DFT (PBEsol) gives a nickel-on-aluminum substitution in cubic aluminium nitride [F4̄3m] (1 in 27) a substitution energy of 5.16 eV.

DFT (r2SCAN) predicts that the (112̄0) surface plane of β-polonium (11.9 Å film) (remark: doubtful) has a work function of 4.54 eV.

r2SCAN+SOC predicts that a gallium-on-arsenic substitution in orthorhombic Ti₂As [Pnma] (1 in 8) has a density of states within about 0.4 eV of the Fermi level of 0.852 states/eV per atom.

DFT (r2SCAN) predicts that a tantalum-on-hafnium substitution in cubic HfMn [Fd3̄m] (1 in 12) (remark: doubtful) has a spin polarisation near the Fermi level of 6.57 %.